Computed values

crystal  space group  case  theory  remark  result
single Co impurity in hydrogenated a-SiC with 42% H  -  E_F = E_g/2 above the VBM  HSE06 on r²SCAN geometries  not checked against measurements; the glass is a bond-switching model  most stable charge state 0.00 e
rearranged form of amorphous InGaZnO4 with OH, after adsorbing 6.9 HCl per nm²  -  removal of one surface atom as GaCl3(g), 1.16 nm² cell  HSE06//r²SCAN+rVV10  not checked against measurements; a rebuilt layer, which a real surface needn't reach; an upper bound; one patch of a glass that a learned potential made  energy required for removal at the least strongly held site found, any ligands being taken from the surface 3.82 eV
tetragonal (P42/nmc) ZrO2 with Al on 12.5% of the cation sites and compensating vacancies on 3.12% of the O sites, with the dopants filling adjacent cation planes in turn, normal to the polar phase's b axis  -  stress-free, Zr28Al4O62 cell  LDA  not checked against measurements  pseudocubic lattice parameter, shortest axis 4.983 angstrom; b_pc (a_pc ≤ b_pc ≤ c_pc) 5.027 angstrom; longest pseudocubic lattice parameter 5.074 angstrom
Pca2₁ ZrO2 with La on 6.25% and Ta on 6.25% of the cation sites  -  cell relaxed to zero stress, single Zr28La2Ta2O64 SQS, all units switched together through Pbcm, oxygen penetrating the cation planes  HSE06 on r²SCAN+rVV10 geometries  -  calculated band gap E_g (at the transition state) 5.14 eV
OH/H-terminated Si(100)-(2×1) (one of each per dimer, all OH on the same side of the dimer row)  -  band of the antisymmetric C-H stretch of CH3 bonded to N (the higher in wavenumber of 2 such; 2 modes per cell) at the reacting site after the step O-H* + Hf(NEtMe)4 → O-Hf(NEtMe)3* + HNEtMe, 1.2 nm² per periodic cell  r²SCAN+rVV10  not checked against measurements; this method's intensities are noisy on Si and Ge, and weak ones by twofold or more; the product may have lower forms  infrared band strength per cell for out-of-plane polarisation 24 km/mol
tetragonal Al3Zr  #139  V_Zr, D0_23 structure  r²SCAN  this method missed its lab check on diffusion in compounds  migration barrier in the basal plane 3.64 eV; basal-plane diffusion activation energy Q, E_f + E_m, stoichiometric composition at 300 °C 5.26 eV
(Ga, P) co-doped rutile TiO2 with 1 Ga and 1 P on Ti sites in 8 formula units  -  energetically most favorable arrangement found, stress-free (P1), referred to the ideal rutile cell with a ≤ b  LDA  not checked against measurements; functionals give different space groups  unit cell parameter a 4.526 angstrom; unit cell parameter b 4.527 angstrom; length of lattice vector c 2.878 angstrom; cell volume per formula unit 29.48 Å^3; greatest deviation of any interaxial angle from 90° 1.1 degrees
gaseous WF3Cl  -  name: chlorotrifluorotungsten  ωB97M-V//ωB97X-D3(BJ)  a ground state's spin is unsure  spin multiplicity of the ground state 1
Al(CH2CHCH2)(C2H5) adsorbed on Al/Ni-terminated NiAl(110)  -  -  RPBE//rev-vdW-DF2  the same calculation in rev-vdW-DF2 missed its lab check  formation energy w.r.t. Al(s) + CH4(g) + H2(g) 4.77 eV
indium-doped zinc blende Al0.83Sc0.17N, 4.17 at.% on the cation sublattice  -  σ = 0, single SQS configuration, Al38Sc8In2N48  r²SCAN+rVV10  -  cell volume per cation 22.37 Å^3
triclinic ordered Hf0.5Zr0.5O2  #2  Gd_Hf, alloy with an ordered atomic arrangement  r²SCAN  -  Bader charge of the Gd atom in charge state -1 2.19 e
gas-phase reaction InMe2(iBu) → InHMe2 + Me2C=CH2  -  -  CCSD(T)//PBE0-D3(BJ)  not checked against measurements  298 K reaction enthalpy 87.6 kJ/mol
fluorinated ZnO(10-10) in the wurtzite structure, 11.9×10¹⁴ F/cm²  -  ligand transfer F* + SiCl2(CH3)2 → Cl* + SiFCl(CH3)2, which hands Cl to a top Zn atom (originally bonded to 4 F and 1 O), 1.34 nm² slab cell  transition-state theory on r²SCAN+rVV10  this method missed its lab check on barriers; a higher saddle may lie on the way; the surface is metastable, as it has a lower form  log10 of the pseudo-first-order rate constant in s⁻¹ per free site, from the gas at 1 Torr and 150 °C 0.3; log10 of the pseudo-first-order rate constant in s⁻¹ per free site, from the gas at 1 Torr and 250 °C 0.3; log10 of the pseudo-first-order rate constant in s⁻¹ per free site, from the gas at 1 Torr and 350 °C 0.4; log10 of the rate coefficient in s⁻¹ for crossing the activation barrier from the adsorbed state, 150 °C 4.7; log10 of the rate coefficient in s⁻¹ for crossing the activation barrier from the adsorbed state, 250 °C 6.1; log10 of the rate coefficient in s⁻¹ for crossing the activation barrier from the adsorbed state, 350 °C 7.0
Hf0.5Zr0.5O2 in the tetragonal P42/nmc structure with Mg replacing 6.25% of the cations, charge-balanced by vacancies on 3.12% of the O sites  -  in-plane lattice fixed to the polar phase's (001) plane at 0% biaxial strain, most stable orientation of this phase, one Hf15Zr15Mg2O62 special quasirandom structure  PBEsol  not checked against measurements; the tetragonal cell is distorted, and is tetragonal only on average  ⟨ε_∞⟩ 5.18
the gas-phase ion-pair formation e⁻ + Mn(OH)2 → Mn(OH)⁺ + OH⁻ + e⁻  -  -  B2GP-PLYP-D3(BJ)//ωB97X-D3(BJ)  not checked against measurements  thermochemical threshold at 0 K 10.07 eV
quartz (SiO2)  #154  Zr_Si–F_O, charge -1, atom: O with 1 Si at 1.60 Å and 1 Zr at 1.96 Å, 2.0 Å from the defect  r²SCAN ΔSCF  such values missed their lab check  O 1s BE shift vs. pristine crystal -2.18 eV; initial-state contribution to the O 1s core-level shift relative to the perfect crystal -1.49 eV; screening contribution to the O 1s binding-energy shift with respect to the pristine crystal -0.69 eV
hexagonal GaN (P63mc) in which Ge substitutes for 2.08% of the N (dopant concentration 9.2×10²⁰ cm⁻³)  -  neutral dopants in a periodic supercell, undoped r2SCAN lattice parameters, without SOC  r²SCAN  not checked against measurements; the valence band edge is ill-defined  calculated VBM-referenced mean energy of the in-gap impurity band (IB) for majority spin 0.67 eV; calculated offset from the valence band maximum to the bottom of the majority-spin in-gap dopant band 0.55 eV; calculated top of the majority-spin in-gap impurity band relative to the VBM 0.73 eV; occupancy of the majority-spin in-gap impurity band 100 %; degree of localisation on Ge of the majority-spin impurity band in the gap 28 %; weight on the first coordination shell of Ge of the majority-spin impurity band (IB) within the bandgap 23 %
GeS2 in non-crystalline form  -  reaction Ge-S + HF → Ge-F + H-S of one molecule with one Ge-S bond, local geometry of one site selected for a low transition state: Ge–S 2.35 Å, Ge–S–Ge 83°, 2 S nearest neighbours at the attacked Ge, 2 Ge at the leaving S  rev-vdW-DF2 on r²SCAN+rVV10 geometries  not checked against measurements; a learned potential made the glass  initial-state energy (molecule next to the bond) referenced to the free gas and the bare glass -0.21 eV
surface dissociation step CH3C(O)CHC(CH2)O* + * → CH3C(O)CHCCH2* + O* on Al/Sc-terminated Al3Sc(111)  -  -  r²SCAN+rVV10//rev-vdW-DF2  not checked against measurements  reaction energy E_rxn, non-interacting separate adsorbates -1.49 eV
clean (0001)-oriented α-Al2O3 surface  -  C atom (in CH3In; bonded to 3 H and In) of reacted InMe3 (split into CH3In (on O) and 2 × CH3 (on Al)), adsorbed at an areal density of 0.73/nm²  r²SCAN ΔSCF on r²SCAN+rVV10 geometries  not checked against measurements; other products may be lower  ΔBE(C 1s) vs. C bonded to 3 H and In in InMe3(g) -0.15 eV; initial-state part of the C 1s shift (relative to C bonded to 3 H and In in gaseous InMe3) 0.80 eV; final-state (screening) part of the C 1s shift (relative to C bonded to 3 H and In in gaseous InMe3) -0.95 eV
reaction Ti(C6H6)2(g) + 2 SiH2Cl2(g) → TiSi2(s) + 2 C6H6(g) + 4 HCl(g)  -  -  RPBE//rev-vdW-DF2  this method missed its lab check, putting depositions too far uphill  reaction energy (electronic) 0.83 eV; free energy change of the reaction at 200 °C, 1 bar of each gas -0.96 eV; free energy change of the reaction at 300 °C, 1 bar of each gas -1.33 eV; free energy change of the reaction at 400 °C, 1 bar of each gas -1.69 eV
a vacancy of S beside a vacancy of S in the same plane in free-standing monolayer SnS (puckered)  -  -  HSE06  the same atoms are lower as another defect; not checked against measurements  formation enthalpy of the neutral defect relative to α-S 4.10 eV; formation energy of the neutral defect under Sn-rich conditions 2.46 eV; formation energy of the neutral defect under S-rich conditions 4.10 eV
gas-phase reaction Sc(acac)3 → Sc(acac)2(CH3) + CH3C(O)CHCO  -  acac: acetylacetonate  r²SCAN+rVV10//ωB97M-V  the same calculation in ωB97M-V missed its lab check on main-group barriers; the saddle lies below the separated products; a bond opens before this saddle, over an unknown barrier  activation enthalpy ΔH‡ at 298 K, one step 296.8 kJ/mol
parallel bilayer of GaSe-type AlTe on InSe in AbbA CaaC stacking  -  stacking sequence read from the bottom up, capital letters denote anions, lattice-matched by strain  LDA  not checked against measurements  valence band maximum with respect to the top-surface vacuum level -5.343 eV; vacuum-aligned CBM (top-side vacuum reference) -4.260 eV